Formula	Space group	Functional	Remark	Highest optical phonon frequency at Γ [cm-1]
La2FeTe	R-3m, No. 166	PBEsol	without LO-TO splitting	136
MgNa2SiSe4	I-42m, No. 121	PBEsol	without LO-TO splitting	437
Ni2Au	P-3m1	LDA	without LO-TO splitting	276
Mn2GaS4	Fd-3m, No. 227	MACE-MPA-0 (machine-learned potential)	not the ground state; without LO-TO splitting	323
K2ZrF4Br2	I4/mmm	PBEsol	without LO-TO splitting	552
InGaAs2	P3m1, No. 156	LDA	without LO-TO splitting	254
MoPtPdCu	F-43m, No. 216	EAM (force field)	without LO-TO splitting	192
YPd2	Fd-3m, No. 227	PBEsol	without LO-TO splitting	271
YGaCu2O2Se2	P4mm, No. 99	MACE-MPA-0 (machine-learned potential)	without LO-TO splitting	468
MoCo3Si4	R3, No. 146	PET-OMat-S (machine-learned potential)	without LO-TO splitting	446
Fe5MnSi2	P-4m2	SevenNet-l3i5 (machine-learned potential)	without LO-TO splitting	357
LaIr3B	Pm-3m, No. 221	PET-OMat-S (machine-learned potential)	without LO-TO splitting	503
KMg4PAs2	P4/mmm, No. 123	PBEsol	without LO-TO splitting	320
RuWO5	Amm2	PET-OMat-S (machine-learned potential)	without LO-TO splitting	894
LiCd2AlTe4	I-42m, No. 121	MACE-MPA-0+D3(BJ) (machine-learned potential)	without LO-TO splitting	335
Zr5Ni3	P4/mmm, No. 123	SevenNet-0 (machine-learned potential)	without LO-TO splitting	175
TaWO5	C2/c, No. 15	PBEsol	without LO-TO splitting	932
ZrIrCo4	F-43m, No. 216	PBEsol	without LO-TO splitting	358
LaMn3O4	Pm-3n	PBEsol	without LO-TO splitting	513
Ni7Pb	Fm-3m, No. 225	PET-OMat-S (machine-learned potential)	without LO-TO splitting	290
ZrTa4	Fmmm, No. 69	SevenNet-0 (machine-learned potential)	doubtful: it relaxed to a cell whose proportions differ from the given one's by over 8%; without LO-TO splitting	130
W5Mo7	P2/m, No. 10	PBEsol	without LO-TO splitting	264
La2Zn2Cu	C2/m, No. 12	PBEsol	without LO-TO splitting	199
Na3CaYS4	P-43m, No. 215	PBEsol	without LO-TO splitting	312